Simulation summary

the learned potential PET-MAD, at its own relaxed structure and not DFT's predicts that ScZrCN in R3m has a volume V after geometry optimisation with a machine-learned force field of 12.35 Å3/atom, a formation energy from a machine learning potential at its own optimized geometries of -1.489 eV atom⁻¹ and a formation energy with respect to competing phases, with relaxations and energies from the same ML interatomic potential of 115 meV atom⁻¹.
r²SCAN predicts that NiBeSi in Pnma (NM calculation) has a mass per unit volume of 5.24 g/cm^3, a cohesive energy of 4.66 eV atom⁻¹ and a density of states at the Fermi energy of 0.137 per eV per atom.
HSE gives GaZrF<sub>7</sub> in Cmme a computed minimum direct energy gap of 7.87 eV.
r²SCAN predicts that Nb2MoSi2 in P4/mbm has an enthalpy of formation of -0.59 eV atom⁻¹.
r²SCAN gives LiPrHoAl in F-43m a mass per unit volume of 5.52 g/cm^3, a ΔE vs. competing phases of 14 meV atom⁻¹ and a density of states at the Fermi energy of 0.75 per eV per atom.
a calculation of effective masses (r2SCAN on HSE06's structure, without spin-orbit coupling) predicts that BiCuS<sub>2</sub> in R-3m has a lowest hole effective mass in any crystal direction of 0.334 m0, a highest hole effective mass in any crystal direction of 0.35 m0 and a separation ΔE between the top valence band and the next lower band at the hole band edge of 0.56 eV.
r²SCAN gives Bi<sub>8</sub>GaB<sub>23</sub>S<sub>48</sub> in P1 a computed band gap with SOC of 2.28 eV.
GGA-PBEsol gives Nd3TaO7 in C2221 a mass per unit volume of 7.58 g/cm^3.